Calculated properties

Compound, Case, Functional, Remark, Result
amorphous HfO2 surface with an OH density of 6.7 nm⁻², "dichlorobis(cyclopentadienyl)hafnium adsorbed, 1.19 nm² surface unit cell", transition-state theory on ωB97M-V//r2SCAN+rVV10, not checked against measurements; one patch of a glass that a learned potential made, "Ea(molecular desorption, 250 °C) in the Arrhenius rate law 1.40 eV; common logarithm of k_des in s⁻¹ for the molecularly adsorbed species leaving intact at 150 °C 0.9; common logarithm of k_des in s⁻¹ for the molecularly adsorbed species leaving intact at 250 °C 4.1; common logarithm of k_des in s⁻¹ for the molecularly adsorbed species leaving intact at 350 °C 6.3; common logarithm of k_des in s⁻¹ for the molecularly adsorbed species leaving intact at 450 °C 7.8"
amorphous Si3N4 with 4.3 NH2 and 4.3 NH per nm², "H2 adsorbed on a full inhibitor layer of acetic acid (bound by AcOH + NH2* → C2H3O2* + NH3; 4.3 per nm²), 1.16 nm² cell", transition-state theory on optB88-vdW//r2SCAN+rVV10, r2SCAN+rVV10 missed its lab check on layers' densities and losses; one patch of a glass that a learned potential made; the slab has a lower form, "Ea(molecular desorption, 250 °C) in the Arrhenius rate law 0.04 eV; common logarithm of k_des in s⁻¹ for the molecularly adsorbed species leaving intact at 150 °C 12.2; common logarithm of k_des in s⁻¹ for the molecularly adsorbed species leaving intact at 250 °C 12.3; common logarithm of k_des in s⁻¹ for the molecularly adsorbed species leaving intact at 350 °C 12.3; common logarithm of k_des in s⁻¹ for the molecularly adsorbed species leaving intact at 450 °C 12.3"
amorphous SiO2 with 4.1 OH per nm², "MoF6 adsorbed on a full inhibitor layer of butylphosphonic acid (bound by BuPO3H2 + OH* → PC4H10O3* + H2O; 3.4 per nm²), 1.45 nm² cell", transition-state theory on optB88-vdW//r2SCAN+rVV10, not checked against measurements; one patch of a glass that a learned potential made; the slab has a lower form; with estimated vibrations, "Ea(molecular desorption, 400 °C) in the Arrhenius rate law 0.73 eV; common logarithm of k_des in s⁻¹ for the molecularly adsorbed species leaving intact at 250 °C 9.1; common logarithm of k_des in s⁻¹ for the molecularly adsorbed species leaving intact at 400 °C 10.7; common logarithm of k_des in s⁻¹ for the molecularly adsorbed species leaving intact at 550 °C 11.7"
amorphous Al2O3 surface with an OH density of 7.2 nm⁻², "bis(tert-butylimido)bis(dimethylamido)molybdenum adsorbed on a full inhibitor layer of butylphosphonic acid (bound by BuPO3H2 + OH* → PC4H10O3* + H2O; 5.4 per nm²), less one molecule per cell,, 1.11 nm² surface unit cell", transition-state theory on optB88-vdW//r2SCAN+rVV10, not checked against measurements; crowded by its periodic images; one patch of a glass that a learned potential made; the reference layer relaxed to a lower form; the slab has a lower form; with estimated vibrations, "Ea(molecular desorption, 250 °C) in the Arrhenius rate law 1.17 eV; common logarithm of k_des in s⁻¹ for the molecularly adsorbed species leaving intact at 150 °C 5.8; common logarithm of k_des in s⁻¹ for the molecularly adsorbed species leaving intact at 250 °C 8.5; common logarithm of k_des in s⁻¹ for the molecularly adsorbed species leaving intact at 350 °C 10.3"
bare Ru(0001) slab, "(cyclopentadienyl)trimethoxohafnium adsorbed on a full inhibitor layer of bis(dimethylamino)dimethylsilane (bound by SiMe2(NMe2)2 → SiC6H17N2* + ½ H2; 1.9 per nm²), less one molecule per cell,, 1.57 nm² surface unit cell", transition-state theory on r2SCAN+rVV10, not checked against measurements; with estimated vibrations, "Ea(molecular desorption, 250 °C) in the Arrhenius rate law 1.76 eV; log10 of the desorption prefactor of the molecularly adsorbed species in s⁻¹ at 250 °C 23.1; common logarithm of k_des in s⁻¹ for the molecularly adsorbed species leaving intact at 150 °C 2.0; common logarithm of k_des in s⁻¹ for the molecularly adsorbed species leaving intact at 250 °C 6.1; common logarithm of k_des in s⁻¹ for the molecularly adsorbed species leaving intact at 350 °C 8.8"
bare W(110) slab, "(cyclopentadienyl)tris(dimethylamido)hafnium adsorbed on a full inhibitor layer of HCOOH (bound by HCOOH → CHO2* + ½ H2; 7.4 per nm²), less one molecule per cell,, 1.48 nm² surface unit cell", transition-state theory on rev-vdW-DF2//r2SCAN+rVV10, not checked against measurements; with estimated vibrations, "Ea(molecular desorption, 250 °C) in the Arrhenius rate law 0.74 eV; common logarithm of k_des in s⁻¹ for the molecularly adsorbed species leaving intact at 150 °C 10.2; common logarithm of k_des in s⁻¹ for the molecularly adsorbed species leaving intact at 250 °C 11.9; common logarithm of k_des in s⁻¹ for the molecularly adsorbed species leaving intact at 350 °C 13.1"